Simulation summary

When InSH (space group Pm) is calculated with HSE06+D3, the minimum distance from S to its nearest neighbors is 2.515 angstrom and the d_max from S to its first coordination shell is 2.515 angstrom.
We ran rev-vdW-DF2 on TlSeS (space group P21/c) (remark: doubtful: the cell's symmetry or starting geometry may have kept it from a lower structure) and found that its minimum distance from S to its nearest neighbors is 2.560 angstrom and its d_max from S to its first coordination shell is 2.564 angstrom.
We ran r2SCAN+D3(BJ) on SO3 (space group P21/c) and found that its minimum distance from S to its nearest neighbors is 1.401 angstrom and its d_max from S to its first coordination shell is 1.401 angstrom.
We ran r2SCAN+rVV10 on C2H8N6NiS2 (space group P21/c) and found that its minimum distance from S to its nearest neighbors is 1.762 angstrom and its d_max from S to its first coordination shell is 1.762 angstrom.
When Cr5RbS8 (space group C2/m) is calculated with DFT-r2SCAN, the minimum distance from S to its nearest neighbors is 2.350 angstrom and the d_max from S to its first coordination shell is 2.537 angstrom.
We ran r2SCAN+D3(BJ) on C6Cl4S4 (space group P21/c) and found that its minimum distance from S to its nearest neighbors is 1.744 angstrom and its d_max from S to its first coordination shell is 1.759 angstrom.
We ran r2SCAN+D3(BJ) on HfTaS2Se2 (space group C2/m) and found that its minimum distance from S to its nearest neighbors is 2.486 angstrom and its d_max from S to its first coordination shell is 2.528 angstrom.
When SrPb2SnTe3S (space group Pm) is calculated with DFT-HSE06, the minimum distance from S to its nearest neighbors is 2.789 angstrom and the d_max from S to its first coordination shell is 3.092 angstrom.
We ran r2SCAN+D3(BJ) on P4S9 (space group P21/c) and found that its minimum distance from S to its nearest neighbors is 1.911 angstrom and its d_max from S to its first coordination shell is 2.116 angstrom.